First-principles data

Task: estimate the TASK result for a neutral Li vacancy in Li2PdBr6 [P-31m] (27-atom cell).
Answer: net spin moment of the cell 1 μB and largest spin moment on one atom 0.103 μB

Q: What does LDA give for lead on the indium site (Pb(In)) in In2GaAl4P7 [Imm2] (sublattice concentration 1/4) (remark: doubtful)?
A: The net spin moment of the cell is 0.248 μB and the largest spin moment on one atom is 0.030 μB.